## amorphous mixed oxide of indium, gallium and zinc in the atomic proportions 2:3:1, O atom (bonded to 2 Ga and 1 Zn at 1.84 to 1.99 Å), melt-quench model no. 7, without defects
HSE06 on r2SCAN geometries results
remark: such values missed their lab check; a learned potential made the glass
nuclear quadrupole coupling constant C_Q of ¹⁷O: 4.34 MHz